When monolayer Ga₂Se₃ in the α-In₂Se₃ structure (in a form with sixfold metals and the middle anion moved towards a lower metal, on its own relaxed lattice) is calculated with r²SCAN+rVV10 (remark: not checked against measurements), the energy relative to the polar phase is 0.64 meV per 5-atom cell. We ran DFT-LDA on ML α-In₂Se₃ (at -2% biaxial strain, in a form with sixfold metals and the middle anion centred (AbCaB), on the polar form's lattice) (remark: not checked against measurements) and found that its energy relative to the polar phase is -28.09 meV per 5-atom cell.